When a surface O atom (bonded to Si, and to V of the adsorbate; accepting an H bond from O; 0.6 Å below the adsorbate-free surface's top heavy atom; one of 2 alike) beside the adsorbed product of the step O-H* + O-VOCl2* → (O)2VOCl* + HCl (earlier: VOCl3 binds at O-H and loses Cl as HCl) on amorphous SiO2 surface at a coverage of 4.1 OH per nm² (at a coverage of 0.69/nm²) is calculated with r²SCAN+rVV10 (remark: one small patch, and a learned potential made the glass; the surface is metastable, as it has a lower form; the product may have lower forms), the bond length O-Si is 1.65 Å, the bond length O-V (to the adsorbate) is 1.78 Å and the hydrogen-bond length from H to its acceptor (accepted from O) is 1.87 Å.